Simulation summary

Calculations on Ga2In3P2Sb3 (space group No. 160) (+0.5% [0001] uniaxial strain) with SevenNet-l3i5 (machine-learned potential) yield a strain-induced change in total energy of 0.140 meV atom⁻¹ and an axial stress under uniaxial loading (tensile positive) of 0.303 GPa.
With r2SCAN, we obtain for Rb2KTeH (space group P4/mmm) (+1% uniaxial strain along [100]) a strain-induced change in total energy of 0.330 meV atom⁻¹ and an axial stress under uniaxial loading (tensile positive) of 0.315 GPa.